First-principles data

compound; space group; system; theory; remark; result
amorphous Al2O3 with 7.2×10¹⁴ OH/cm²; -; "reaction [C4H12NSi]* + Ru(tmm)(CO)3 → [C4H12NSi]Ru(tmm)(CO)2* + CO (Ru(tmm)(CO)3 = tricarbonyl(trimethylenemethane)ruthenium) at a full inhibitor layer of bis(dimethylamino)dimethylsilane (bound by SiMe2(NMe2)2 + H* → SiC4H12N* + C2H7N; 1.8 per nm²), less one molecule per cell,, surface cell area 1.11 nm²"; r2SCAN+rVV10; "not checked against measurements; one patch of a glass that a learned potential made; the slab has a lower form"; "reaction energy with the products still adsorbed, referenced to the separated reactants 0.46 eV; reaction energy between isolated reactants and isolated products 0.72 eV"
a 5-atom W cluster on Ru(0001); -; unreacted with the surface; RPBE; the same calculation in r2SCAN+rVV10 missed its lab check; energy of the heaped or upright form less the flat-lying form 0.75 eV
4H-SiC; P63mc; B on Si's site next to F on C's site, 4H polytype, charge +2, Cs symmetry, local vibrational mode: the 2nd highest of 2, mostly of atoms other than the defect's B and F, in a phonon gap; HSE06 at r2SCAN's lattice; its lab check passed, but had no case like this; harmonic frequency 689 cm⁻¹
+2 charged peroxide defect (self-trapped holes) in amorphous indium gallium zinc oxide (In:Ga:Zn = 2:1:2); -; on atoms within a few Å of an O site at the top of the valence band, originally bonded to In at 2.06 Å, In at 2.08 Å, Zn at 2.09 Å, Zn at 2.20 Å, Fermi level at the conduction band minimum, against the perfect film; HISS; "a learned potential made the glass; not checked against measurements, and a related check on crystals missed; one site in one model"; formation energy of the defect in the +2 charge state 4.26 eV
aqueous conversion of [Sc(H2O)7]³⁺ (capped trigonal prismatic, singlet) to [Sc(H2O)8]³⁺ (square antiprismatic, singlet); -; liquid water as the balancing species; ωB97M-V/SMD//B3LYP-D4 with 12 explicit outer waters and a learned potential's vibrations; "not checked against measurements; unsure by about 10 kJ/mol"; ΔG⦵ at 25 °C 9.0 kJ/mol
Si(100)-2×1:H, with a single H on every dimer atom; -; dimethylbis(methylcyclopentadienyl)hafnium adsorbed, in-plane cell area 1.18 nm², pressure of the gas 10 Pa; transition-state theory on HSE06-D3(BJ)//r2SCAN+rVV10; "not checked against measurements; crowded by its periodic images"; lg θ_eq for molecular adsorption at 250 °C, with no reactions considered -7.1
bilayer of α-In2Se3-type In2S3 (fourfold side up) on α-In2Se3-type In2S3 (fourfold side down) sliding from AbBcA BaCcB to AbBcA CbAaC stacking; -; stacking listed bottom to top, anions in uppercase; HSE06-D3(BJ) on r2SCAN+rVV10 geometries; "not checked against measurements; a layer's own planes slip at some shifts, so it may keep its form only by symmetry"; "change in electrostatic potential difference across the slab (vacuum above minus vacuum below) 19.5 mV; switchable out-of-plane polarization P_2D (half the absolute change in dipole per area) 0.086 pC/m"
bare tungsten(110) versus amorphous SiO2, OH coverage 4.1 nm⁻²; -; "initial uptake of triethylaluminium after the inhibitor aniline (100 Pa; a layer with a one-molecule gap in each cell wherever it stays), precursor partial pressure 10 Pa"; transition-state theory on optB88-vdW//r2SCAN+rVV10 (no better than guessing on published processes); "r2SCAN+rVV10 missed its lab check on sticking probabilities; first steps on ideal surfaces, not a film's selectivity; one patch of a glass that a learned potential made; the slab has a lower form; this approach missed its lab check on selectivity; uptake on W(110) may be too high"; "log10 of the ratio of the uptake rate on W(110) to that on SiO2 at 150 °C 0.0; log10 of the ratio of the uptake rate on W(110) to that on SiO2 at 250 °C 0.0; log10 of the ratio of the uptake rate on W(110) to that on SiO2 at 350 °C 0.0"
ZrO2 in the tetragonal P42/nmc structure with Gd replacing 6.25% of the cations and F replacing 3.12% of the anions; -; 0 GPa, Zr30Gd2O62F2 quasirandom supercell, single configuration; DFT-LDA; not checked against measurements; orientationally averaged ε_∞ 5.46
amorphous Si44N62H26 (a model of SiN:H at 20 at.% H concentration); -; reaction Si-N + CH3OH → Si-OCH3 + H-N of one molecule with one Si-N bond, at one 1.79 Å bond picked for a low transition state, with the attacked Si bonded to 1 H and 3 N, and the leaving N to 1 H and 2 Si at angles of 119° and 126° to the bond; rev-vdW-DF2 on r2SCAN+rVV10 geometries; "barely checked against measurements; the glass is a bond-switching model; probably about 0.2 eV too low, to judge by coupled cluster on molecules"; activation energy relative to the molecule's lowest-energy state next to the bond 0.44 eV
I-atom loss on electron ionization of gaseous WI3 (products: WI2⁺ + I + 2 e⁻); -; -; ωB97M-V//ωB97X-D3(BJ); not checked against measurements; 0 K thermochemical limit for the reaction 10.78 eV
Si-terminated fluorite CoSi2(111) / about 5 Å of melt-quenched TaN / Si-terminated fluorite CoSi2(111) junction; -; lowest-energy configuration among 3 small samples, ordered bottom → top, parallel close-packed directions, leads aligned to each other; PBEsol + Landauer transport; "the same calculation in r2SCAN missed its lab check on sharp joins of pure metals; a learned potential made the glass; the film has reacted with the leads"; "resistance-area product 3.47 fΩ m²; mean electron reflection probability 74.2 %; Landauer conductance divided by cross-sectional area 0.2139 ×10¹⁵ S/m²"
clean (110) surface of tungsten; -; "trichloro(cyclopentadienyl)hafnium adsorbed on a full inhibitor layer of acetylacetone (enol) (bound by Hacac → C5H7O2* + ½ H2; 2.7 per nm²), surface cell area 1.48 nm²"; transition-state theory on optB88-vdW//r2SCAN+rVV10; "not checked against measurements; with estimated vibrations"; "log10 of the rate constant for non-dissociative desorption in s⁻¹ at 150 °C 11.2; log10 of the rate constant for non-dissociative desorption in s⁻¹ at 250 °C 12.4"
TiN(111), with a full layer of O in the places of the next N, and H on one O in three; -; reaction O-H* + MoO2Cl2 → O-MoO2Cl* + HCl, 0.93 nm² cell, gas at 10 Pa; transition-state theory on optB88-vdW//r2SCAN+rVV10; "r2SCAN+rVV10 missed its lab check on sticking probabilities; crowded by its periodic images; the adsorbed molecule is an ion; the path was followed in a higher electronic state"; "E_a(from adsorbed state, 250 °C) in the Arrhenius rate law 0.76 eV; decadic logarithm of the rate coefficient in s⁻¹ for reaction out of the adsorbed state at 250 °C 5.4"
amorphous-phase InGaZnO4; -; "O atom (bonded to 2 In and 1 Ga; 3.59 Å from the defect) at an O vacancy holding two H (charge 0; as two H on metals; the missing O was bonded to 2 In and 1 Zn; nearest metals In at 2.0 Å, In at 2.4 Å, Zn at 3.2 Å, Ga at 3.3 Å and Ga at 3.6 Å)"; DFT (r2SCAN); "not checked against measurements; a learned potential made the glass; with the core hole its sign may differ"; "ΔE_B(O 1s, initial state) with respect to the pristine-film O average -0.55 eV; initial-state O 1s core-level binding energy shift relative to the same atom in the defect-free structure 0.09 eV"
C2H6(ads) on Ir(111); -; -; rev-vdW-DF2; this method missed its lab check on binding energies; "adsorption Gibbs free energy ΔG_ads(T, p) at T = 200 °C and p = 10 Pa, harmonic approximation 0.70 eV; adsorption Gibbs free energy ΔG_ads(T, p) at T = 300 °C and p = 10 Pa, harmonic approximation 0.89 eV; adsorption Gibbs free energy ΔG_ads(T, p) at T = 400 °C and p = 10 Pa, harmonic approximation 1.08 eV"
hydroxylated monoclinic ZrO2(-111), with 4.5 bridging OH per nm²; -; "reaction [C6H5N]H* + Hf(NMe2)4 → [C6H5N]Hf(NMe2)3* + HNMe2 (Hf(NMe2)4 = tetrakis(dimethylamido)hafnium) at a full inhibitor layer of aniline (bound by aniline + OH* → C6H6N* + H2O; 2.3 per nm²), less one molecule per cell,, 1.33 nm² cell"; r2SCAN+rVV10; "not checked against measurements; the top may be a constrained point on the way into the layer"; ΔE_TS (vs. separated reactants) -0.98 eV
C2H2(ads) → 2 CH(ads) on Rh(111) with 15.9 preadsorbed Zn atoms per nm²; -; supercell area of 1.01 nm²; harmonic transition-state theory on rev-vdW-DF2; "this method missed its lab check on clean surfaces' barriers; the saddle has no imaginary mode on a rigid slab"; "log10(k_f/s⁻¹) at 200 °C -11.1; log10(k_f/s⁻¹) at 300 °C -6.9; log10(k_f/s⁻¹) at 400 °C -4.0; log10 of the backward rate constant in site⁻¹ s⁻¹ at 300 °C and unit coverages 10.4; common logarithm of the reaction probability per molecule striking the surface from the gas at 300 °C -18.3"
KNbO3(001) thin-film capacitor (polar tetragonal P4mm phase) with TiC(001) electrodes at zero bias (short circuit); -; 16 cation planes thick, ending in NbO2 below and KO above, rock-salt TiC strained to fit the film, abrupt single-domain model, polarized away from the top interface, planes counted from the interface that the polarization points away from; r2SCAN+rVV10; "not checked against measurements; the electrode is strained by up to 8.1%"; "local density of states at the Fermi energy in cation plane 13 0.0038 per eV per cation; local density of states at the Fermi energy in cation plane 14 0.24 per eV per cation; local density of states at the Fermi energy in cation plane 15 0.0032 per eV per cation; local density of states at the Fermi energy in cation plane 16 0.13 per eV per cation"
reactant complex of the gas-phase reaction Ru(C2H5)Cp(CO) + SiH3OH → RuH(OSiH3)(C2H5)Cp(CO); -; "singlet; second reactant: a molecular model of a lone silanol, in its smallest model; surface modeled: silica"; PBE0-D3(BJ)//ωB97X-D3(BJ); not checked against measurements; enthalpy relative to the separated reactants at 298 K -30.6 kJ/mol
Ge-doped monoclinic Hf0.5Zr0.5O2 (P21/c) with 25% of cation sites substituted; -; 0 GPa, Hf12Zr12Ge8O64 quasirandom supercell, single configuration; r2SCAN+rVV10; the monoclinic phase is strongly distorted; "mean atomic charge of Ge from Bader analysis 2.53 e; mean atomic charge of Hf from Bader analysis 2.72 e; mean atomic charge of Zr from Bader analysis 2.69 e; mean atomic charge of O from Bader analysis -1.33 e"
gaseous HfCp2(NH2)2⁺; -; doublet, cation of: diamidobis(cyclopentadienyl)hafnium; ωB97X-D3(BJ); -; zero-point vibrational energy (ZPVE) 6.042 eV
amorphous SiO2 with 4.1×10¹⁴ OH/cm²; -; "MoO2Cl2 adsorbed on a full inhibitor layer of tris(dimethylamino)(methyl)silane (bound by SiMe(NMe2)3 + H* → SiC5H15N2* + C2H7N; 1.4 per nm²), less one molecule per cell,, surface cell area 1.45 nm²"; transition-state theory on HSE06-D3(BJ)//r2SCAN+rVV10; "not checked against measurements; one patch of a glass that a learned potential made; the slab has a lower form; with estimated vibrations"; "Arrhenius activation energy of molecular desorption at 400 °C 0.95 eV; log10 of the rate constant for non-dissociative desorption in s⁻¹ at 250 °C 9.0; log10 of the rate constant for non-dissociative desorption in s⁻¹ at 400 °C 11.1; log10 of the rate constant for non-dissociative desorption in s⁻¹ at 550 °C 12.4"
an O vacancy with added H near the interface of amorphous HfO2 on amorphous In2O3; -; 2.0 Å into the amorphous HfO2 from interface 1; hybrid DFT (HSE06); "one site in one model; the passivant doesn't stay bonded at the defect"; "total spin moment in charge state +3 0.00 μ_B; d_min of the H atom (bond to O, q = +3) 1.036 Å; Q(H) from IAO analysis, charge state +3 0.36 e"